Calculated properties

With r2SCAN, we obtain for W2Ni3Si (Amm2) a plasma frequency of 2.51 eV, a rms Fermi velocity of 2.09 ×10⁵ m/s, a resistivity times mean free path of 17.7 ×10⁻¹⁶ Ω m², a lowest plasma frequency of 2.09 eV, a highest plasma frequency of 2.84 eV and a resistivity times mean free path along best axis of 13.5 ×10⁻¹⁶ Ω m².
With r2SCAN, we obtain for orthorhombic Co<sub>3</sub>Pt (#59) a plasma frequency of 5.42 eV, a rms Fermi velocity of 5.23 ×10⁵ m/s, a resistivity times mean free path of 11.2 ×10⁻¹⁶ Ω m², a lowest plasma frequency of 5.32 eV, a highest plasma frequency of 5.59 eV and a resistivity times mean free path along best axis of 9.29 ×10⁻¹⁶ Ω m².
With r2SCAN+rVV10, we obtain for monoclinic FeAuSb<sub>6</sub> (#12) a plasma frequency of 2.34 eV, a rms Fermi velocity of 3.83 ×10⁵ m/s, a resistivity times mean free path of 38.3 ×10⁻¹⁶ Ω m², a lowest plasma frequency of 2.15 eV, a highest plasma frequency of 2.62 eV and a resistivity times mean free path along best axis of 31.0 ×10⁻¹⁶ Ω m².
With r2SCAN, we obtain for monoclinic Ca<sub>2</sub>Zn<sub>2</sub>In (#12) a plasma frequency of 3.72 eV, a rms Fermi velocity of 4.83 ×10⁵ m/s, a resistivity times mean free path of 18.6 ×10⁻¹⁶ Ω m², a lowest plasma frequency of 2.95 eV, a highest plasma frequency of 4.59 eV and a resistivity times mean free path along best axis of 12.3 ×10⁻¹⁶ Ω m².
Calculations on tetragonal Y<sub>5</sub>Au<sub>4</sub>Ga (#123) with r2SCAN yield a plasma frequency of 4.32 eV, a rms Fermi velocity of 5.55 ×10⁵ m/s, a resistivity times mean free path of 15.6 ×10⁻¹⁶ Ω m², a lowest plasma frequency of 3.49 eV, a highest plasma frequency of 4.68 eV and a resistivity times mean free path along best axis of 13.4 ×10⁻¹⁶ Ω m².
With r2SCAN, we obtain for tetragonal Ir<sub>4</sub>PtIn<sub>5</sub> (#123) a plasma frequency of 5.87 eV, a rms Fermi velocity of 8.65 ×10⁵ m/s, a resistivity times mean free path of 14.1 ×10⁻¹⁶ Ω m², a lowest plasma frequency of 5.55 eV, a highest plasma frequency of 6.45 eV and a resistivity times mean free path along best axis of 12.4 ×10⁻¹⁶ Ω m².
With r2SCAN, we obtain for tetragonal La<sub>2</sub>Ir<sub>4</sub>Sn<sub>3</sub>Sb (#115) a plasma frequency of 3.24 eV, a rms Fermi velocity of 4.77 ×10⁵ m/s, a resistivity times mean free path of 23.0 ×10⁻¹⁶ Ω m², a lowest plasma frequency of 1.39 eV, a highest plasma frequency of 3.84 eV and a resistivity times mean free path along best axis of 16.4 ×10⁻¹⁶ Ω m².
Calculations on orthorhombic MnFePd<sub>4</sub> (#65) with r2SCAN yield a plasma frequency of 3.59 eV, a rms Fermi velocity of 4.00 ×10⁵ m/s, a resistivity times mean free path of 17.5 ×10⁻¹⁶ Ω m², a lowest plasma frequency of 1.73 eV, a highest plasma frequency of 4.25 eV and a resistivity times mean free path along best axis of 12.3 ×10⁻¹⁶ Ω m².
With r2SCAN, we obtain for tetragonal Ta<sub>4</sub>MnNi (#97) a plasma frequency of 2.86 eV, a rms Fermi velocity of 2.59 ×10⁵ m/s, a resistivity times mean free path of 17.0 ×10⁻¹⁶ Ω m², a lowest plasma frequency of 2.69 eV, a highest plasma frequency of 3.19 eV and a resistivity times mean free path along best axis of 13.8 ×10⁻¹⁶ Ω m².
Calculations on Pd4SnSb12 (Im-3) with r2SCAN+rVV10 yield a plasma frequency of 3.78 eV, a rms Fermi velocity of 5.46 ×10⁵ m/s and a resistivity times mean free path of 19.9 ×10⁻¹⁶ Ω m².
Calculations on orthorhombic MnPd<sub>5</sub>In<sub>2</sub> (#69) with r2SCAN yield a plasma frequency of 4.15 eV, a rms Fermi velocity of 5.78 ×10⁵ m/s, a resistivity times mean free path of 17.9 ×10⁻¹⁶ Ω m², a lowest plasma frequency of 3.77 eV, a highest plasma frequency of 4.68 eV and a resistivity times mean free path along best axis of 15.0 ×10⁻¹⁶ Ω m².
Calculations on hexagonal ZrPdZn<sub>4</sub> (#191) with r2SCAN yield a plasma frequency of 4.38 eV, a rms Fermi velocity of 6.45 ×10⁵ m/s, a resistivity times mean free path of 17.6 ×10⁻¹⁶ Ω m², a lowest plasma frequency of 4.17 eV, a highest plasma frequency of 4.77 eV and a resistivity times mean free path along best axis of 15.1 ×10⁻¹⁶ Ω m².